Calculated properties

With HSE06 ΔSCF on r2SCAN+rVV10 geometries, we obtain for a surface O atom (bonded to O and 3 Hf; 2.8 Å below the adsorbate-free surface's top heavy atom) beside reacted F2 (split into 2 × F (on Hf)) on monoclinic HfO₂(001) after fluorination, with 7.6 F atoms/nm² in bridge sites (at a coverage of 0.95/nm²) (remark: its lab check passed, but had no case like this; one of several forms of this termination; the surface is metastable, as it has a lower form; other products may be lower; less sure, as electrons probably drifted into a level that the hole pulls down) a core-level O 1s binding energy (from the vacuum level of the adsorbate-free surface, calibrated to one measured line) of 539.65 eV and a core-level O 1s binding-energy shift (relative to the substrate's own line) of 3.17 eV.
With r2SCAN ΔSCF on r2SCAN+rVV10 geometries, we obtain for an O atom (in C12H29O4Zr; bonded to C and Zr; one of 3 alike) of reacted Zr(OiPr)4 (turned into C12H29O4Zr (with H from the slab, on O)) on silanol-terminated SiO₂ (α-cristobalite, (101) face) with 4.9 single ≡Si–OH sites per nm² (at a coverage of 0.61/nm²) (remark: its lab check passed, but had no case like this; other products may be lower) a core-level O 1s binding energy (from the vacuum level of the adsorbate-free surface, calibrated to one measured line) of 535.81 eV, a core-level O 1s binding-energy shift (relative to the substrate's own line) of -2.16 eV, an initial-state part of the O 1s shift (relative to the substrate's own line) of -1.34 eV and a final-state (screening) part of the O 1s shift (relative to the substrate's own line) of -0.82 eV.
With HSE06 ΔSCF on r2SCAN+rVV10 geometries, we obtain for a surface O atom (bonded to 3 Al, and to Si of the adsorbate; 0.2 Å below the adsorbate-free surface's top heavy atom) beside the adsorbed product of the step SiCl3* → SiCl2* + Cl* (earlier: Si2Cl6 dissociates at its bond to SiCl3; SiCl3 = trichlorosilyl) on bare α-Al2O3(0001) (coverage 0.73 per nm²) (remark: its lab check passed, but had no case like this; the product may have lower forms) a core-level O 1s binding energy (from the vacuum level of the adsorbate-free surface, calibrated to one measured line) of 537.51 eV and a core-level O 1s binding-energy shift (relative to the substrate's own line) of 2.28 eV.